Calculated properties

## C2H2* → 2 CH* on Si-precovered Ir(111) (16.5 Si/nm²), periodic surface cell of 1.03 square nanometres
optB88-vdW//rev-vdW-DF2 results
remark: the same calculation in rev-vdW-DF2 missed its lab check on clean surfaces' barriers; the surface itself rearranges; the layer rearranges into a lower form than its reference; the layer has a lower arrangement that the search missed; the layer is metastable
activation energy of the reverse reaction from the separately adsorbed products: 3.73 eV

## amorphous SiO2 with 4.1 OH per nm², tricarbonyl(trimethylenemethane)ruthenium adsorbed on a full inhibitor layer of methanesulfonic acid (bound by MeSO3H + OH* → CH3SO3* + H2O; 3.4 per nm²), 1.45 nm² cell, gas at 10 Pa
transition-state theory on HSE06-D3(BJ)//r2SCAN+rVV10 results
remark: not checked against measurements; one patch of a glass that a learned potential made; the slab has a lower form; with estimated vibrations
log10 of the equilibrium fractional coverage of the molecular (non-dissociated) precursor state at 250 °C, ignoring its reactions: -7.9